We ran r2SCAN meta-GGA on trigonal B1 Cu2 N1 (P-3m1) and found that its bulk modulus is 92 GPa.